Computed values

Within HSE06 on r2SCAN geometries, an O atom (bonded to 1 In and 3 Zn; 3.09 Å from the defect) at interstitial H (charge -1; as H on metal; nearest metals Zn at 1.6 Å, Zn at 1.9 Å, In at 2.7 Å, Zn at 2.9 Å and Zn at 2.9 Å) in a-In-Zn-O (cation ratio In:Zn = 1:3) (remark: such values missed their lab check; a learned potential made the glass; usually not the lowest form at this charge; includes a lasting rearrangement of the glass) is found to have a C_Q(¹⁷O) of 1.06 MHz. Within LAK on r2SCAN geometries, an O atom (bonded to 1 In, 1 Ga and 2 Zn; 3.69 Å from the defect) at an O vacancy (charge +2; the missing O was bonded to 2 In and 2 Zn; nearest metals In at 2.0 Å, Zn at 2.3 Å, Zn at 2.3 Å, In at 3.0 Å and Zn at 3.4 Å) in amorphous In-Ga-Zn oxide (In:Ga:Zn = 3:1:1) (remark: such values missed their lab check; a learned potential made the glass; includes a lasting rearrangement of the glass) is found to have a C_Q(¹⁷O) of -2.70 MHz. An O atom (bonded to 2 In and 1 Ga at 1.94 to 2.07 Å) in amorphous In-Ga-Zn-O (In:Ga:Zn = 3:2:1) (defect-free, melt-quenched sample 2) was studied in LAK on r2SCAN geometries (remark: such values missed their lab check; a learned potential made the glass), where its C_Q(¹⁷O) equals 5.50 MHz. An O atom (bonded to 2 In, 1 Ga and 1 Zn; 3.48 Å from the defect) at an O vacancy (charge 0; the missing O was bonded to 1 In, 1 Ga and 2 Zn; nearest metals Ga at 1.8 Å, Zn at 1.9 Å, Zn at 2.4 Å, In at 2.5 Å and In at 3.4 Å) in amorphous In-Ga-Zn-O (In:Ga:Zn = 3:1:2) was studied in LAK on r2SCAN geometries (remark: such values missed their lab check; a learned potential made the glass), where its C_Q(¹⁷O) equals 3.95 MHz. Within r2SCAN meta-GGA, an O atom (bonded to 1 Ga and 2 Zn; 2.88 Å from the defect) at an O vacancy holding two H (charge 0; as two H on metals; the missing O was bonded to 2 Ga and 2 Zn; nearest metals Ga at 1.9 Å, Zn at 2.3 Å, Zn at 2.7 Å, Zn at 3.0 Å and Ga at 3.0 Å) in a-Ga-Zn-O (cation ratio Ga:Zn = 1:1) (remark: such values missed their lab check; a learned potential made the glass) is found to have a C_Q(¹⁷O) of 4.49 MHz and an electric field gradient asymmetry parameter of 0.50. An O atom (bonded to 3 Ga; 3.22 Å from the defect) at an O vacancy holding one H (charge -1; as H on metal; the missing O was bonded to 3 Ga; nearest metals Ga at 1.3 Å, Ga at 1.8 Å, Ga at 2.5 Å, Ga at 3.0 Å and Ga at 3.1 Å) in non-crystalline Ga2O3 was studied in HSE06 on r2SCAN geometries (remark: such values missed their lab check; a learned potential made the glass; metals trap two of the electrons, and in HSE06 such forms are almost never as stable as charge +1), where its C_Q(¹⁷O) equals 5.67 MHz. Within HSE06 on r2SCAN geometries, an O atom (bonded to 3 In and 1 Zn; 3.79 Å from the defect) at interstitial H (charge +1; as a hydroxyl; nearest metals In at 2.6 Å, In at 2.8 Å, In at 2.8 Å, In at 3.0 Å and Ga at 3.1 Å) in amorphous In-Ga-Zn oxide (In:Ga:Zn = 2:1:1) (remark: such values missed their lab check; a learned potential made the glass) is found to have a C_Q(¹⁷O) of 1.74 MHz. An O atom (bonded to 3 In and 1 Ga; 3.08 Å from the defect) at an O vacancy holding one H (charge +1; as H on metal; the missing O was bonded to 2 In, 1 Ga and 1 Zn; nearest metals Ga at 2.0 Å, Zn at 2.2 Å, In at 2.4 Å, In at 2.6 Å and In at 2.8 Å) in amorphous In-Ga-Zn-O (In:Ga:Zn = 4:1:1) was studied in HSE06 on r2SCAN geometries (remark: such values missed their lab check; a learned potential made the glass), where its C_Q(¹⁷O) equals 3.90 MHz. An O atom (bonded to 1 Ga and 2 Zn at 1.89 to 1.96 Å) in a-InGaZnO4 (cooling rate 270 K/ps) (defect-free, melt-quenched sample 6) was studied in r2SCAN with semicore states (remark: such values missed their lab check; a learned potential made the glass), where its C_Q(¹⁷O) equals 5.39 MHz. Within LAK on r2SCAN geometries, an O atom (bonded to 1 Ga and 2 Zn at 1.83 to 1.97 Å) in amorphous In-Ga-Zn oxide (In:Ga:Zn = 1:3:6) (defect-free, quenched sample 1) (remark: such values missed their lab check; a learned potential made the glass) is found to have a C_Q(¹⁷O) of 4.75 MHz. Within LAK on r2SCAN geometries, an O atom (bonded to 3 In and 1 Ga; to 3 In without the defect; 3.56 Å from the defect) at interstitial H (charge -1; as a hydroxyl; nearest metals In at 2.4 Å, In at 2.5 Å, In at 2.6 Å, In at 2.7 Å and In at 2.9 Å) in amorphous In-Ga-Zn oxide (In:Ga:Zn = 10:1:1) (remark: such values missed their lab check; a learned potential made the glass; the structure isn't a minimum in HSE06; it may ionize in a larger cell; metals trap two of the electrons, and in HSE06 such forms are almost never as stable as charge +1; includes a lasting rearrangement of the glass) is found to have a C_Q(¹⁷O) of 2.19 MHz. An O atom (bonded to 3 Ga and 1 Zn at 1.92 to 2.06 Å) in amorphous In-Ga-Zn oxide (In:Ga:Zn = 1:2:1) (defect-free, quenched sample 1) was studied in HSE06 on r2SCAN geometries (remark: such values missed their lab check; a learned potential made the glass), where its C_Q(¹⁷O) equals 2.97 MHz. An O atom (bonded to 1 In and 3 Zn; 3.27 Å from the defect) at an O vacancy holding one H (charge -1; as H on metal; the missing O was bonded to 1 In and 2 Zn; nearest metals Zn at 1.9 Å, Zn at 2.2 Å, In at 2.4 Å, In at 2.8 Å and Zn at 3.1 Å) in amorphous In-Ga-Zn-O (In:Ga:Zn = 2:1:3) was studied in HSE06 on r2SCAN geometries (remark: such values missed their lab check; a learned potential made the glass; it may ionize in a larger cell; metals trap two of the electrons, and in HSE06 such forms are almost never as stable as charge +1), where its C_Q(¹⁷O) equals -1.58 MHz. Within LAK on r2SCAN geometries, an O atom (bonded to 3 In; to 4 In without the defect; 3.60 Å from the defect) at interstitial H (charge -1; as a hydroxyl; nearest metals In at 2.7 Å, In at 2.7 Å, In at 2.9 Å, In at 3.1 Å and Zn at 3.1 Å) in a-In-Zn-O (cation ratio In:Zn = 1:1) (remark: such values missed their lab check; a learned potential made the glass; it may ionize in a larger cell; metals trap two of the electrons, and in HSE06 such forms are almost never as stable as charge +1; includes a lasting rearrangement of the glass; the sign means little, as η is near 1) is found to have a C_Q(¹⁷O) of -4.36 MHz. An O atom (bonded to 2 In and 2 Zn; 2.70 Å from the defect) at an O vacancy (charge 0; the missing O was bonded to 2 In and 1 Zn; nearest metals In at 1.4 Å, In at 2.1 Å, Zn at 2.2 Å, In at 3.2 Å and Zn at 3.3 Å) in amorphous In-Ga-Zn-O (In:Ga:Zn = 5:1:3) was studied in r2SCAN meta-GGA (remark: such values missed their lab check; a learned potential made the glass), where its C_Q(¹⁷O) equals 3.28 MHz and its electric field gradient asymmetry parameter equals 0.87. An O atom (bonded to 1 In and 2 Ga at 1.81 to 2.12 Å) in a-In-Ga-O (cation ratio In:Ga = 1:1) (defect-free, melt-quenched sample 3) was studied in LAK on r2SCAN geometries (remark: such values missed their lab check; a learned potential made the glass), where its C_Q(¹⁷O) equals 4.42 MHz. An O atom (bonded to 3 In and 1 Zn; 3.78 Å from the defect) at interstitial H (charge -1; as H on metal; nearest metals Zn at 1.8 Å, In at 1.9 Å, Ga at 2.7 Å, In at 3.2 Å and Ga at 3.2 Å) in amorphous In-Ga-Zn oxide (In:Ga:Zn = 1:3:2) was studied in HSE06 on r2SCAN geometries (remark: such values missed their lab check; a learned potential made the glass; usually not the lowest form at this charge), where its C_Q(¹⁷O) equals 2.67 MHz. An O atom (bonded to 3 Ga; 3.21 Å from the defect) at interstitial H (charge -1; as a hydroxyl; nearest metals Ga at 2.6 Å, Ga at 2.6 Å, Ga at 2.7 Å, Ga at 2.8 Å and Ga at 2.8 Å) in a-In-Ga-O (cation ratio In:Ga = 1:5) was studied in r2SCAN meta-GGA (remark: such values missed their lab check; a learned potential made the glass; metals trap two of the electrons, and in HSE06 such forms are almost never as stable as charge +1; includes a lasting rearrangement of the glass), where its C_Q(¹⁷O) equals 4.67 MHz and its electric field gradient asymmetry parameter equals 0.47. Within HSE06 on r2SCAN geometries, an O atom (bonded to 3 In and 1 Ga; 3.59 Å from the defect) at an O vacancy (charge +2; the missing O was bonded to 1 In and 2 Ga; nearest metals Ga at 2.3 Å, Ga at 2.4 Å, In at 2.4 Å, Ga at 3.1 Å and Ga at 3.1 Å) in a-In-Ga-O (cation ratio In:Ga = 2:1) (remark: such values missed their lab check; a learned potential made the glass; the structure isn't a minimum in HSE06; includes a lasting rearrangement of the glass) is found to have a C_Q(¹⁷O) of 3.16 MHz. Within HSE06 on r2SCAN geometries, an O atom (bonded to 3 In; 3.64 Å from the defect) at an O vacancy holding two H (charge 0; as two H on metals; the missing O was bonded to 4 In; nearest metals In at 2.0 Å, In at 2.1 Å, In at 2.9 Å, In at 3.2 Å and In at 3.6 Å) in non-crystalline In2O3 (remark: such values missed their lab check; a learned potential made the glass; the structure isn't a minimum in HSE06) is found to have a C_Q(¹⁷O) of 5.48 MHz. An O atom (bonded to 1 In and 2 Ga; 2.22 Å from the defect) at interstitial H (charge -1; as a hydroxyl; nearest metals Ga at 2.7 Å, In at 2.7 Å, In at 2.8 Å, In at 2.9 Å and In at 3.1 Å) in amorphous In-Ga-Zn oxide (In:Ga:Zn = 2:2:1) was studied in HSE06 on r2SCAN geometries (remark: such values missed their lab check; a learned potential made the glass; metals trap two of the electrons, and in HSE06 such forms are almost never as stable as charge +1), where its C_Q(¹⁷O) equals 5.39 MHz. An O atom (bonded to 1 Ga and 2 Zn; 3.02 Å from the defect) at interstitial H (charge +1; as a hydroxyl; nearest metals Zn at 2.3 Å, Ga at 2.4 Å, Zn at 2.6 Å, Zn at 2.8 Å and Ga at 3.1 Å) in amorphous Ga-Zn oxide (Ga:Zn = 2:1) was studied in HSE06 on r2SCAN geometries (remark: such values missed their lab check; a learned potential made the glass; the sign means little, as η is near 1), where its C_Q(¹⁷O) equals -4.06 MHz. Within LAK on r2SCAN geometries, an O atom (bonded to 1 Ga and 2 Zn; to 1 In, 1 Ga and 2 Zn without the defect; 2.75 Å from the defect) at interstitial H (charge -1; as H on metal; nearest metals Zn at 1.7 Å, In at 1.9 Å, Zn at 2.7 Å, Ga at 2.9 Å and Zn at 3.4 Å) in amorphous In-Ga-Zn-O (In:Ga:Zn = 1:1:2) (remark: such values missed their lab check; a learned potential made the glass; usually not the lowest form at this charge; includes a lasting rearrangement of the glass) is found to have a C_Q(¹⁷O) of -2.68 MHz. An O atom (bonded to 4 Zn at 1.91 to 2.11 Å) in amorphous In-Ga-Zn-O (In:Ga:Zn = 5:1:6) (defect-free, melt-quenched sample 4) was studied in HSE06 on r2SCAN geometries (remark: such values missed their lab check; a learned potential made the glass), where its C_Q(¹⁷O) equals -2.03 MHz. An O atom (bonded to 2 Ga and 1 Zn; to 2 Ga and 2 Zn without the defect; 3.34 Å from the defect) at interstitial H (charge -1; as a hydroxyl; nearest metals Ga at 2.3 Å, Ga at 2.4 Å, Ga at 2.4 Å, Ga at 2.9 Å and Ga at 3.0 Å) in a-Ga-Zn-O (cation ratio Ga:Zn = 5:1) was studied in r2SCAN meta-GGA (remark: such values missed their lab check; a learned potential made the glass; metals trap two of the electrons, and in HSE06 such forms are almost never as stable as charge +1), where its C_Q(¹⁷O) equals -5.33 MHz and its electric field gradient asymmetry parameter equals 0.61. Within r2SCAN meta-GGA, an O atom (bonded to 3 In and 1 Ga; 3.50 Å from the defect) at an O vacancy (charge +2; the missing O was bonded to 3 In; nearest metals In at 2.3 Å, In at 2.4 Å, In at 2.5 Å, In at 2.8 Å and Ga at 3.7 Å) in amorphous In-Ga oxide (In:Ga = 3:1) (remark: such values missed their lab check; a learned potential made the glass) is found to have a C_Q(¹⁷O) of 0.71 MHz and an electric field gradient asymmetry parameter of 0.82. An O atom (bonded to 1 Ga and 3 Zn at 1.87 to 2.04 Å) in amorphous In-Ga-Zn-O (In:Ga:Zn = 1:1:4) (defect-free, melt-quenched sample 3) was studied in LAK on r2SCAN geometries (remark: such values missed their lab check; a learned potential made the glass), where its C_Q(¹⁷O) equals 2.33 MHz. An O atom (bonded to 1 In and 2 Zn; 3.26 Å from the defect) at an O vacancy holding two H (charge +2; as one H on metal and a hydroxyl; the missing O was bonded to 1 In, 1 Ga and 2 Zn; nearest metals Zn at 1.8 Å, Zn at 2.0 Å, Ga at 2.2 Å, In at 2.9 Å and Zn at 3.3 Å) in amorphous In-Ga-Zn-O (In:Ga:Zn = 2:1:2) was studied in HSE06 on r2SCAN geometries (remark: such values missed their lab check; a learned potential made the glass), where its C_Q(¹⁷O) equals 4.34 MHz.